First-principles data

Compound & Space group & experiment & Theory & Heat of formation [eV/atom] \\
\hline
InS & Pnnm & formation enthalpy -0.7286 eV/atom (298 K) & DFT-HSE06 & -0.62 \\